Simulation summary

Si3Ge (P-4m2) with N on 12.5% of the Ge sites (1.5×10²¹ cm⁻³), ordered alloy, periodic array of neutral dopants, at the undoped r2SCAN lattice, site symmetry m, no spin-orbit coupling
functional: DFT-r2SCAN
remark: not checked against measurements; another form is close in energy, and other methods may prefer it; the conduction band edge is ill-defined
shift on doping of the fourth-lowest level into which the conduction band edge splits (majority spin): 0.787 eV
spectral weight of the fourth-lowest level into which the conduction band edge splits (majority spin): 18 %

4H-SiC:Te (P63mc, [Te] = 3.0×10²¹ cm⁻³, 6.25% of Si sites), periodic neutral impurity centers of C1h symmetry, pseudo-cubic site with a first shell of 4 C, pristine r2SCAN lattice vectors, non-SOC calculation
functional: LAK on r2SCAN geometries
remark: not checked against measurements; its carriers are neither clearly free nor bound; the conduction band edge is ill-defined
shift on doping of the fourth-lowest level into which the conduction band edge splits: 0.041 eV
spectral weight of the fourth-lowest level into which the conduction band edge splits: 19 %

2H-MoS2 (P63/mmc) with Br on 6.25% of the S sites (2.3×10²¹ cm⁻³), bulk layered crystal, periodic array of neutral dopants, at the undoped r2SCAN+rVV10 lattice, no spin-orbit coupling
functional: LAK on r2SCAN+rVV10 geometries
remark: not checked against measurements; its carriers are neither clearly free nor bound; the conduction band edge is ill-defined
shift on doping of the fourth-lowest level into which the conduction band edge splits (majority spin): 0.364 eV
spectral weight of the fourth-lowest level into which the conduction band edge splits (majority spin): 7 %

4H-SiC:Sn (P63mc, [Sn] = 3.0×10²¹ cm⁻³, 6.25% of C sites), dopants: neutral and periodic, site: hexagonal, neighbors: 4 Si, lattice: undoped r2SCAN, site symmetry: 3m, SOC: off
functional: DFT-r2SCAN
remark: not checked against measurements; another form is close in energy, and other methods may prefer it; the doped cell is a semimetal; the conduction band edge is ill-defined
shift on doping of the fourth-lowest level into which the conduction band edge splits: 0.498 eV
spectral weight of the fourth-lowest level into which the conduction band edge splits: 29 %

4H-SiC:In (P63mc, [In] = 3.0×10²¹ cm⁻³, 6.25% of C sites), dopants: neutral and periodic, site: hexagonal, neighbors: 4 Si, lattice: undoped r2SCAN, site symmetry: 3m, SOC: off
functional: LAK on r2SCAN geometries
remark: not checked against measurements; another form is close in energy, and other methods may prefer it; the conduction band edge is ill-defined
shift on doping of the fourth-lowest level into which the conduction band edge splits (majority spin): 0.379 eV
spectral weight of the fourth-lowest level into which the conduction band edge splits (majority spin): 13 %
shift on doping of the fifth-lowest level into which the conduction band edge splits (majority spin): 0.817 eV
spectral weight of the fifth-lowest level into which the conduction band edge splits (majority spin): 10 %

hexagonal MoSe₂ (2H, P63/mmc) with 6.25% Br occupancy of the Se site (2.0×10²¹ Br atoms/cm³), bulk layered structure, periodically repeated neutral impurities, r2SCAN+rVV10 lattice of the pure host, spin-orbit coupling not included
functional: HSE06 on r2SCAN+rVV10 geometries
remark: not checked against measurements; its carriers are neither clearly free nor bound; the conduction band edge is ill-defined
shift on doping of the fourth-lowest level into which the conduction band edge splits (majority spin): 0.147 eV
spectral weight of the fourth-lowest level into which the conduction band edge splits (majority spin): 16 %